Calculations on ScAuBaSe3 (space group Cmcm, #63) with r²SCAN+rVV10 yield a mh* along a of 0.31 m0, a mh* along c of 0.92 m0 and an effective hole mass parallel to b of 2.7 m0. Calculations on Fe2NiPt9 (space group P4/mmm) with r2SCAN yield a shortest Fe–Pt bond length of 2.70 Å, a shortest Ni–Pt bond length of 2.74 Å and a Pt–Pt nearest-neighbor distance of 2.74 Å.